First-principles data

Calculations on the reaction Mo(C6H6)2 → C12H11Mo* + H* (by C-H scission) at a full inhibitor layer of aniline (bound by aniline → C6H6N* + ½ H2; 2.6 per nm²) on clean (110) surface of molybdenum (1.54 nm² periodic slab, gas held at 10 Pa) with transition-state theory on r²SCAN+rVV10 (remark: not checked against measurements; a structure isn't fully relaxed; an unconfirmed saddle; assumes that the H is carried off; the inhibitors move aside, over an unknown barrier; with estimated vibrations) yield a log10 of the net rate per site in s⁻¹, ignoring competing reactions (150 °C) of -15.4, a log10 of the net rate per site in s⁻¹, ignoring competing reactions (250 °C) of -12.6 and a log10 of the net rate per site in s⁻¹, ignoring competing reactions (350 °C) of -10.7. With PBE0-D3(BJ)//ωB97X-D3(BJ), we obtain for the electron-induced heterolytic cleavage MgBr(NH2) → Mg(NH2)⁺ + Br⁻ in the gas phase (remark: not checked against measurements) a thermochemical threshold energy at 0 K of 8.08 eV. With r²SCAN on r²SCAN+rVV10 geometries, we obtain for a Ru atom (in a molecule with no bond to the surface; bonded to 7 C) of intact adsorbed tricarbonyl(1,3-cyclohexadiene)ruthenium on amorphous SiO2 with 4.1 OH per nm² (coverage 0.69 per nm²) (remark: one small patch, and a learned potential made the glass; the surface is metastable, as it has a lower form) a Bader charge of Ru (ground state) of 0.75 e, a Bader charge of Ru (with the core hole, counting its charge) of 0.36 e and an adsorbate's gain of Bader electrons with the core hole (which overstates the charge transfer) of 0.05. Calculations on SnCl4⁻ formation from gaseous SnCl4(OH2) by electron-induced dipolar dissociation with loss of H2O⁺ with r²SCAN-D4//ωB97X-D3(BJ) (remark: not checked against measurements) yield a thermochemical threshold energy at 0 K of 10.07 eV. Calculations on rutile TiO2 with 1 Si for Ti in 8 formula units ((001) film at +2% biaxial strain, space group C2, the ideal rutile cell's axes a ≤ b, single domain at 0 K and fixed strain) with r²SCAN+rVV10 with PBEsol's Born charges and ε∞ (remark: this method missed its lab check; functionals disagree on how polar it is; the cell is polar, so this may be a frozen ferroelectric's response; undoped rutile TiO2 comes out much too soft) yield a mean static permittivity of 89.2, a static permittivity normal to the film of 94.5, a static permittivity along a of 86.5, a static permittivity along b of 86.5 and a static permittivity along c of 94.5. Calculations on the gas-phase dissociative ionization e⁻ + SiEt(NMe2) → Si(NMe2)⁺ + C2H5 + 2 e⁻ with CCSD(T)//ωB97X-D3(BJ) (remark: not checked against measurements) yield a thermochemical threshold energy at 0 K of 9.29 eV. With PBEsol, we obtain for a Cl-for-Si substitution in Mo5Si3 (#140) (Si 4a site) (remark: not checked against measurements) a formation energy relative to that of Cl's most stable site (extreme Mo-rich limit, where a native defect costs no energy) of 0.71 eV, a formation energy relative to that of Cl's most stable site (extreme Si-rich limit, where a native defect costs no energy) of 2.26 eV and a formation energy relative to that of Cl's most stable site (chemical potentials midway between their two extremes) of 0.91 eV. With r²SCAN+rVV10, we obtain for wurtzite GaN co-doped with Mg on 8.33% of cation sites and O on 8.33% of anion sites (σ = 0, single SQS configuration, Ga44Mg4N44O4) an effective coordination number of O of 4.0 and a mean bond length of O of 1.998 Å. Calculations on the reaction O-Hf(NMe2)3* → O-Hf(NMe2)(NMeCH2)* + HNMe2 (hydrogen transfer between ligands; following O-H* + Hf(NMe2)4 → O-Hf(NMe2)3* + HNMe2; the grafted Hf is bonded to two O of the surface) on hydroxylated monoclinic HfO2(-111), with 2.3 terminal OH and 2.3 bridging OH per nm² (1.31 nm² cell) with HSE06-D3(BJ)//r²SCAN+rVV10 (remark: not checked against measurements) yield an activation barrier of 1.63 eV, a reverse barrier (from the adsorbed products) of 0.58 eV and an overall barrier (largest rise from any state to a later one, desorption included) of 2.31 eV. Calculations on Al(Me-amd) adsorbed on Al-terminated θ-CuAl2(001) (Me-amd: N,N'-dimethylacetamidinate) with r²SCAN+rVV10//rev-vdW-DF2 (remark: the same calculation in rev-vdW-DF2 missed its lab check) yield a formation energy (against Al(s), CH4(g), NH3(g) and H2(g)) of 3.33 eV. Calculations on the surface reaction CH2N(CH)CHC* → CH2N(C)CHC* + H* on the Ni-terminated δ-Ni2Si(100) surface (axes b < a < c) with RPBE//rev-vdW-DF2 yield an activation barrier from the adsorbed reactant of 0.96 eV. With transition-state theory on ωB97M-V//r²SCAN+rVV10, we obtain for the reaction CHO2* + H2 → HCOOH + H* at a full inhibitor layer of HCOOH (bound by HCOOH + OH* → CHO2* + H2O; 4.5 per nm²) on amorphous Al2O3 with 7.2 OH per nm² (1.11 nm² cell, gas at 10 Pa) (remark: r2SCAN+rVV10 missed its lab check on layers' densities and losses; one patch of a glass that a learned potential made; the slab has a lower form) a Arrhenius activation energy of the reaction from the adsorbed state (250 °C) of 1.64 eV, a log10 of the rate constant of the reaction from the adsorbed state in s⁻¹ (250 °C) of -4.8, a log10 of the reverse rate constant in s⁻¹ (250 °C) of 10.4, a Arrhenius activation energy of desorption of the gaseous product (250 °C) of 0.85 eV, a log10 of the rate constant of desorption of the gaseous product in s⁻¹ (250 °C) of 8.9 and a log10 of the reaction probability per collision (250 °C) of -19.2.